First-principles data

Crystal	Symmetry	Theory	Remark	Result
monoclinic Pd5Ge	C2/m	DFT (r2SCAN)	-	elastic constant (C46) 17.2 GPa
rhombohedral YSeF	R-3m	r2SCAN shifted to the HSE06 gap	-	onset of direct absorption at 1 per μm 3.46 eV; calculated onset above band gap 0.88 eV; onset of direct absorption at 10 per μm 3.60 eV; direct absorption at 589 nm 0.00 per μm; efficiency of an ideal solar cell 0.5 μm thick by direct absorption 1.0 %
cubic VNa8As4	Fd-3m	DFT (r2SCAN)	-	formation energy -0.58 eV per atom
triclinic CsFePO4·6H2O	P1	hybrid DFT (HSE06)	-	calculated least direct gap 3.91 eV
triclinic V2Mn3Co3O16	P1	r2SCAN+U shifted to the HSE06 gap	-	refractive index at 589 nm (along c) 2.89; refractive index at 589 nm (at 10° from b) 3.02; refractive index at 589 nm (at 40° from a) 3.13
rhombohedral PuLi2RbBr6	R3	r2SCAN+rVV10	-	volume 29.6 Å³ per atom
Ca2CuP	Amm2	DFT (r2SCAN)	-	absorption of a small sphere in water (400 to 700 nm) 16 μm²/μm³; absorption of a small sphere in water (700 to 1350 nm) 6.5 μm²/μm³
orthorhombic Pt5Ni6Co	Immm	DFT (r2SCAN)	-	nearest neighbours (Ni–Pt) 2.53 Å; nearest neighbours (Co–Ni) 2.57 Å
hexagonal Ga2InMg3Ca3	P-62m	DFT (r2SCAN)	-	density 3.27 g/cm³
YAu5	P-62m	DFT (r2SCAN)	-	states at Fermi level with spin-orbit coupling 0.42 per eV per atom
La2AlSb4	P-4m2	r2SCAN+rVV10	metallic, and in good metals electrons carry most of the heat	bulk over shear modulus 1.74; longitudinal sound speed 4.06 km/s; transverse sound speed 2.31 km/s; mean sound speed 2.57 km/s; Debye temperature 248 K; minimum lattice thermal conductivity 0.51 W/(m K)
tetragonal InZnMn2	P4/mmm	DFT (r2SCAN)	-	volume 16.4 Å³ per atom
orthorhombic Mn3CrN	Pmn21	DFT (r2SCAN)	-	shear modulus 73.1 GPa; Young's modulus 173 GPa; Poisson ratio 0.18; density 6.18 g/cm³; hydrostatic bulk modulus 90.4 GPa; universal anisotropy index 0.14
Ti2CuGa2	P4/mbm	DFT (r2SCAN)	-	reflectance (450 nm) 49 %; reflectance (550 nm) 55 %; reflectance (633 nm) 53 %; reflectance (650 nm) 53 %
triclinic Y5La3O12	P1	DFT (r2SCAN)	-	mean Bader charge (La) 2.09 e; mean Bader charge (Y) 2.21 e; mean Bader charge (O) -1.45 e
Zr10Ga3Sb3	P-62m	DFT (r2SCAN)	metallic, and in good metals electrons carry most of the heat	bulk over shear modulus 1.82; longitudinal sound speed 5.29 km/s; transverse sound speed 2.98 km/s; mean sound speed 3.31 km/s; Debye temperature 355 K; minimum lattice thermal conductivity 0.81 W/(m K)
trigonal Fr3RbTe2O6	P-3m1	hybrid DFT (HSE06)	-	calculated band gap 4.56 eV
trigonal Bi3Pt2Te	P-3m1	r2SCAN+rVV10	-	electrons per atom (filled shells, Pt 5d) 9.0; band centre from the Fermi level (filled shells, Pt 5d) -3.65 eV; electrons per atom (filled shells, Bi 6s) 1.9; band centre from the Fermi level (filled shells, Bi 6s) -10.96 eV; electrons per atom (filled shells, Bi 6p) 3.1; band centre from the Fermi level (filled shells, Bi 6p) -3.01 eV
monoclinic ZrCu2Sr2Se5	C2/m	hybrid DFT (HSE06)	-	calculated band gap 0.66 eV
monoclinic GeSbP	Pm	r2SCAN+rVV10	-	electrons per atom (filled shells, Ge 4s) 1.4; band centre from the valence band top (filled shells, Ge 4s) -9.56 eV; electrons per atom (filled shells, Ge 4p) 2.5; electrons per atom (filled shells, Sb 5s) 1.8; band centre from the valence band top (filled shells, Sb 5s) -8.88 eV; electrons per atom (filled shells, Sb 5p) 3.1
tetragonal SnZn2Se4	I-4	r2SCAN+rVV10	-	gap slope with pressure 30.2 meV/GPa; calculated gap slope with log volume -1.30 eV; calculated least direct gap slope with log volume -1.30 eV; hydrostatic bulk modulus 43.1 GPa
hexagonal Sn2FeLa6	P-62m	DFT (r2SCAN)	-	mean Bader charge (La) 0.90 e; mean Bader charge (Fe) -1.60 e; mean Bader charge (Sn) -1.91 e
Hf3RhPd2Ga3	P-6	DFT (r2SCAN)	-	field gradient Vzz (Ga) 4.30 ×10²¹ V/m²; field gradient's asymmetry (Ga) 0.72; quadrupole coupling size (Ga) 17.8 MHz; highest NQR line (Ga) 9.62 MHz
Na3HfV2S6	C2/m	DFT (r2SCAN)	-	mean Bader basin volume (Na) 8.8 Å³; mean Bader basin volume (Hf) 12.1 Å³; mean Bader basin volume (V) 10.5 Å³; mean Bader basin volume (S) 27.7 Å³